[r2SCAN] BaRbBO₃ [C2/m]: volume = 16.5 Å³ per atom
[r2SCAN+U] AlFeBi₂O₆ [Pc]: magnetic moment = 0.00 μB per atom
[HSE06+D3] N₃S₃Cl₃ [R3m]: volume = 21.6 Å³ per atom
[vdW-DF-cx] SmSCl [Pmmn]: formation energy = -2.26 eV per atom